Within r2SCAN+rVV10, AsClF2 in No. 40 is found to have an electron effective mass of 0.96 m0. Within r2SCAN, La2Rh2Ga3 in C2/m is found to have an absorptive part of the interband relative permittivity at 0.5 eV of 61, an absorptive part of the interband relative permittivity at 0.75 eV of 47, an absorptive part of the interband relative permittivity at 1 eV of 32, an absorptive part of the interband relative permittivity at 1.25 eV of 24, an absorptive part of the interband relative permittivity at 1.5 eV of 20 and an absorptive part of the interband relative permittivity at 2 eV of 18. PdAg12Au3 in P4/mmm was studied in r2SCAN, where its N_4d(EF) of Pd in states/(eV·Pd atom) equals 0.20, its N_4d(EF) of Ag in states/(eV·Ag atom) equals 0.039 and its N_5d(EF) of Au in states/(eV·Au atom) equals 0.056. Within r2SCAN, InLa7 in No. 225 (remark: metallic, and in good metals electrons carry most of the heat) is found to have a Pugh ratio (K/G) of 1.99, a vl of 2.70 km s⁻¹, a S-wave velocity VS of 1.48 km s⁻¹, a Debye-averaged speed of sound of 1.65 km s⁻¹, a Debye temp. of 152 K and a lower limit of lattice thermal conductivity of 0.30 W/mK.